{"compound": "HgZn4S2Te3", "space_group": "Cm", "system": "-2.25% biaxial strain in the (001) plane, other dimensions held", "method": "CHGNet 0.3.0+D3(BJ) (machine-learned potential)", "strain energy [meV atom⁻¹]": 7.178, "mean in-plane stress (negative in compression) [GPa]": -2.140}
{"compound": "UNi4Zn", "space_group": "F-43m, cubic", "system": "+2.4% (001) biaxial strain", "method": "SevenNet-l3i5 (machine-learned potential)", "strain energy [meV atom⁻¹]": 6.985, "mean in-plane stress (negative in compression) [GPa]": 3.368}